| crystal | symmetry | system | functional | remark | result |
|---|---|---|---|---|---|
| Fe4MnTi | F-43m | neutral Mn vacancy, 24-atom cell | r2SCAN | doubtful | density of states within about 0.4 eV of the Fermi level 0.769 states/eV per atom; spin polarisation near the Fermi level -35.13 %; net spin moment of the cell 43.86 μB; largest spin moment on one atom 3.682 μB |
| (11-20)-oriented TlYGeBr6 surface | P312 | 14.4 Å film | HSE06 | - | surface energy 0.13 J/m² |
| AgPd2Ca3 | P4/mmm | neutral Pd vacancy, 24-atom cell | r2SCAN | - | mean outward shift of the defect site's first shell of neighbours 0.025 Å; largest shift of a host atom 0.067 Å |
| O3-CoO2 | - | - | HSE06+D3(BJ) | - | magnetic moment 0.33 μB per atom |